First-principles data

| compound | system | method | remark | impurity segregation energy with respect to a substitutional lattice site in bulk CoSi (negative if bound) [eV] |
|---|---|---|---|---|
| B substituting for Si at the coincidence interface of B20 CoSi(001) with N-terminated TiN(111) | substituting on the most compressed Si site, one solute atom per 1.15 nm², matched at 6:15 surface cells, rotated by 0°, TiN strained by 1.5% and -2.4% | r2SCAN | not checked against measurements; an idealized interface, with no sites tried inside the TiN; r2SCAN probably overstates its magnetism; may not be fully relaxed; the host has moments that may be an artifact; the interface was relaxed in a higher electronic state | -0.78 |
| Al substituting for Co at the coincidence interface of B20 CoSi(001) with O-terminated α-quartz SiO2(0001) | substituting on the most open Co site, one solute atom per 1.54 nm², matched at 8:7 surface cells, rotated by 0°, SiO2 strained by 2.9% and 1.8% | r2SCAN | not checked against measurements; an idealized interface, with no sites tried inside the SiO2; the partner has distorted; r2SCAN probably overstates its magnetism; the host has moments that may be an artifact; the interface was relaxed in a higher electronic state | -2.11 |